DFT results

Formula  Space group  Case  Theory  Remark  Result
monoclinic Sr2WO5  P2_1/c  -  HSE06 hybrid DFT  -  cell volume per atom 17.8 A^3/atom
cubic Eu2Pa2O7  Fd-3m  -  r2SCAN meta-GGA  -  ΔEf -3.68 eV atom⁻¹
hexagonal Sc2ZrN3  P6_3/mmc  -  r2SCAN meta-GGA  -  ΔEf -2.09 eV atom⁻¹
cubic V2TeO7  P2_13  -  r2SCAN meta-GGA  -  cell volume per atom 16.7 A^3/atom
monoclinic Ti3SnO8  P2  -  r2SCAN+U  -  bulk modulus 219 GPa
cubic YIn15N16  I-43m  -  r2SCAN+rVV10  -  cell volume per atom 15.6 A^3/atom
Co3Ge2  Pnma  -  r2SCAN meta-GGA  -  shear modulus μ 80 GPa; elastic modulus (E) 207 GPa
Sr3Ge2Sb4  P21/c  -  DD-r2SCANH with spin-orbit coupling  -  calculated energy gap 0.89 eV
monoclinic Hf4N5  C2/m  -  r2SCAN meta-GGA  -  shear modulus μ 157 GPa; elastic modulus (E) 379 GPa
SrV3O9  C2221  -  HSE06 hybrid DFT  -  calculated energy gap 1.55 eV
rhombohedral TlGa3(BO3)4  R-3  -  r2SCAN meta-GGA  -  net magnetization 0.00 μB per atom
tetragonal Li3Zn4NbS8  P-4  Cu interstitial (Cu_i)  r2SCAN meta-GGA  with one Li atom pushed out of its site, may include the filling of a band  binding energy Eb of one inserted Cu atom -0.32 eV
tetragonal Cu2MgHfTe4  P-42m  -  r2SCAN+rVV10  -  bulk modulus 29 GPa
VFe3B4  P21/m  -  r2SCAN meta-GGA  -  ΔEf -0.40 eV atom⁻¹
monoclinic IrSn2Ge  P2_1/c  -  r2SCAN meta-GGA  -  bulk modulus 85 GPa
BiScS3  R3c  -  r2SCAN meta-GGA  -  theoretical density 4.84 g cm⁻³; energy relative to competing phases 38 meV/atom; cohesive energy 4.31 eV atom⁻¹